compound & symmetry & system & theory & result \\
\hline
HfTa & P4/mmm & - & SCAN & density of states within about 0.2 eV of the Fermi energy 1.294 states/eV per atom \\
Zr$_{2}$Pb$_{4}$Sb$_{2}$O$_{13}$ & Imm2 & - & r²SCAN & hole eff. mass (directional harmonic avg.) 0.963 m0 \\
CuAuHf$_{2}$Si$_{4}$ & P$\bar{4}$m2 & (110) in-plane biaxial strain of +0.8% & GGA-PBEsol & density of states within about 0.2 eV of the Fermi energy 0.389 states/eV per atom; strain energy E$_{s}$ 1.777 meV atom⁻¹; ⟨σ$_{∥}$⟩ (tension positive) 2.336 GPa \\
Al$_{2}$Ga$_{2}$AsSb$_{3}$ & R3m & -0.75% [0001] uniaxial strain & DFT-LDA & hole eff. mass (directional harmonic avg.) 0.110 m0; strain energy E$_{s}$ 0.503 meV atom⁻¹; uniaxial stress (tension positive) -0.812 GPa \\